DFT results

NASICON-type MgO24P6Ti4 (10-14) surface | DFT (r2SCAN) | surface energy 0.89 J/m²
Be4GdHg14LiSe20 (space group P1) | r2SCAN+rVV10 | volume 25.9 Å³ per atom
GaO3Sc (space group Pnma) | DFT (r2SCAN) | density 5.40 g/cm³ | cohesive energy 5.99 eV/atom
Ge7Se12F4 (space group P-4) | HSE06+D3 | net magnetic moment 0.00 μB per atom